| compound | space group | case | functional | remark | result |
|---|---|---|---|---|---|
| α-quartz SiO2 | P3221 | C on Si's site next to a vacancy of O, charge +1, spin 1/2, about C1 symmetry, nucleus: O with 2 Si at 1.62 Å, 1.62 Å from the atom with the most spin, the higher in isotropic coupling's size of 2 such | DD-PBE0 on HSE06 geometries | this charge is never the stable one | isotropic ¹⁷O HFCC -93.6 MHz; A_dip(¹⁷O) (A∥ = A_iso + 2A_dip) -8.16 MHz; ¹⁷O C_Q -5.52 MHz; Voronoi spin population of the atom 0.059 electrons |
| monoclinic HfO2 | P21/c | Au on Hf's site, charge +2, spin 1/2, about C1 symmetry, nucleus: O with 3 Hf at 2.06 to 2.11 Å, 2.59 Å from the atom with the most spin | r²SCAN on HSE06 geometries | in a test radical the isotropic part was over 25% off the all-electron value | isotropic ¹⁷O HFCC -19.2 MHz; A_dip(¹⁷O) (A∥ = A_iso + 2A_dip) -20.2 MHz |